Simulation summary

Compound, Symmetry, Functional, Remark, Result
Na2 O4 Sc1 Ti1, "P2/m, #10", PBEsol+DMFT, -, long-time d-shell moment in the paramagnet (maximum over sites) 0.912 μB; maximum instantaneous local moment of a d shell 1.330 μB
Al1 Ga4 In1 N6, "R3, #146", HLE17, -, calculated direct band gap 2.207 eV
Cd3 Hg2 Te6 Zn1, "Cm, #8", r²SCAN, -, formation energy from the elements -0.43 eV/atom
Ca1 Cu1 Te2, "P4/mmm, #123", TPSS, -, cell volume per atom 27.2 Å³/atom
Ag2 Cu1 Fr3 P2, "C2/m, #12", DSH, -, calculated direct band gap 2.299 eV
ordered InAs0.2Sb0.8, "R-3m, #166", TM, doubtful: it includes the strain energy of another functional's geometry, formation energy from the elements 0.00 eV/atom
Ge3 Hf4 Mo1, "I4/mcm, #140", PET-MAD-S 1.6 (machine-learned potential), -, K0 142 GPa
Co1 H6 La1, "R-3m, #166", PET-OMat-S (machine-learned potential), -, formation energy from the elements -0.42 eV/atom
Bi1 Cs4 O5 P1, "Cm, #8", PBEsol, -, refractive index n (λ = 193 nm) 1.668; k (193 nm) 0.771; n∞ (orientational average) 1.933
ordered PbSnAs0.5Sb1.5, "C2/m, #12", r²SCAN, -, formation energy from the elements 0.02 eV/atom
Ba1 Ga1, "P-1, #2", HSE06, -, density of electronic states g(E) within roughly 0.2 eV on either side of the Fermi level 0.480 states/eV per atom
Cd1 Mg2 Pb1 Se1 Te3, "Pm, #6", r²SCAN, -, me* 0.27 m_0